{"compound": "loss of CO from adsorbed Rh(acac)(CO)₂, giving Rh(acac)(CO)* and CO*, on Rh(100)", "system": "acac: acetylacetonate", "method": "r2SCAN+rVV10//rev-vdW-DF2", "remark": "the same calculation in rev-vdW-DF2 missed its lab check", "activation barrier from the adsorbed reactant [eV]": 0.20, "energy of the transition state relative to the gas-phase reactant [eV]": -4.67}
{"compound": "the reaction Ni(CH2CHCH2)* → Ni* + CH2CHCH2* on Al-terminated NiAl(100)", "method": "rev-vdW-DF2", "remark": "this method missed its lab check", "activation barrier from the adsorbed reactant [eV]": 0.80}